{"compound": "BiYO4", "space_group": "#13", "method": "r²SCAN", "theoretical density [g/cc]": 7.61, "energy relative to competing phases [meV per atom]": -7, "atomisation energy per atom [eV per atom]": 5.14}
{"compound": "Ru3MoP2", "space_group": "#26", "method": "r²SCAN", "theoretical density [g/cc]": 9.61, "energy relative to competing phases [meV per atom]": -33, "atomisation energy per atom [eV per atom]": 5.76, "N(EF) [per eV per atom]": 0.34}
{"compound": "AlHgMgCuSe4", "space_group": "#82", "method": "r2SCAN+rVV10", "theoretical density [g/cc]": 5.41, "atomisation energy per atom [eV per atom]": 3.44}
{"compound": "BF3", "space_group": "P212121", "method": "r2SCAN+rVV10", "theoretical density [g/cc]": 2.34, "atomisation energy per atom [eV per atom]": 5.22, "measured": "BF3 (phase not stated): density = 1.87 g/cm³ (143 K, solid, relative density)"}
{"compound": "Nb2SiO7", "space_group": "P2", "method": "r2SCAN+rVV10", "theoretical density [g/cc]": 4.21, "energy relative to competing phases [meV per atom]": 21, "atomisation energy per atom [eV per atom]": 6.78}
{"compound": "BiIn2BaSb", "space_group": "#164", "method": "r2SCAN+rVV10", "theoretical density [g/cc]": 6.38, "atomisation energy per atom [eV per atom]": 3.16, "N(EF) [per eV per atom]": 0.00}
{"compound": "Rb2GeS3", "space_group": "#12", "method": "r2SCAN+rVV10", "theoretical density [g/cc]": 3.14, "atomisation energy per atom [eV per atom]": 3.62}
{"compound": "BiCuC2O6", "space_group": "#14", "method": "r2SCAN+rVV10", "theoretical density [g/cc]": 5.24, "energy relative to competing phases [meV per atom]": 46, "atomisation energy per atom [eV per atom]": 5.19}
{"compound": "RhFe2Ta", "space_group": "#156", "method": "r²SCAN", "theoretical density [g/cc]": 11.98, "energy relative to competing phases [meV per atom]": 116, "atomisation energy per atom [eV per atom]": 5.84, "N(EF) [per eV per atom]": 0.78}
{"compound": "Al2C", "space_group": "#141", "method": "r²SCAN", "theoretical density [g/cc]": 3.02, "energy relative to competing phases [meV per atom]": 303, "atomisation energy per atom [eV per atom]": 4.80, "N(EF) [per eV per atom]": 0.02}
{"compound": "Nb4HfC5", "space_group": "#87", "method": "r²SCAN", "theoretical density [g/cc]": 8.84, "energy relative to competing phases [meV per atom]": 6, "atomisation energy per atom [eV per atom]": 7.75, "N(EF) [per eV per atom]": 0.32}
{"compound": "Cr2AsP", "space_group": "P21/m", "system": "no spin", "method": "r²SCAN", "theoretical density [g/cc]": 6.72, "N(EF) [per eV per atom]": 0.761}